PBEsol ΔSCF on r²SCAN+rVV10 geometries gives a surface Zn atom (bonded to 3 O, and to Cl of the adsorbate; 1.5 Å below the adsorbate-free surface's top heavy atom) beside intact adsorbed Cl2 on bare a-InGaZnO4 surface (coverage = 0.86/nm2) (remark: its lab check passed, but had no case like this; one small patch, and a learned potential made the glass; partly dissociated, with a bond stretched by over 18%; its calibration, in a metal, may not carry over; at best metastable, as a reacted form is lower) a BE(Zn 2p3/2) relative to E_vac of the surface prior to adsorption (single-line experimental calibration) of 1027.34 eV.